First-principles data

GGA-PBEsol gives cubic ZrRuRhGa (F-43m) a density of states N(E) averaged over approximately EF ± 0.4 eV of 0.164 states/eV per atom. GGA-PBEsol predicts that a neutral Ba vacancy in Ba2CaTaO6 (C2/m) (30-atom cell) has a density of states N(E) averaged over approximately EF ± 0.4 eV of 0.945 states/eV per atom.